Simulation summary

The complex formed by a Sn dopant on an In site and the Ga vacancy (Sn_In–V_Ga) in IGZO (InGaZnO4) (P2/m, no. 10) (Ga and Zn ordered in rows, charge -2, on the In site with 6 O at 2.17 to 2.23 Å, atom: O with 1 Sn at 2.03 Å and 2 In at 2.13 Å, 2.0 Å from the defect) was studied in HSE06 ΔSCF on r2SCAN geometries (remark: such values missed their lab check), where its O 1s binding energy shift with respect to the corresponding site in the pristine bulk equals -1.06 eV and its O 1s binding energy minus its site-averaged value in the defect-free lattice equals -1.16 eV.
The complex formed by a B dopant on a Si site and a F dopant on an O site (B_Si–F_O) in alpha-quartz silica (charge 0, atom: O with 1 B at 1.37 Å and 1 Si at 1.62 Å, 1.4 Å from the defect) was studied in HSE06 ΔSCF on r2SCAN geometries (remark: such values missed their lab check), where its O 1s core-level shift relative to the perfect crystal equals -0.06 eV.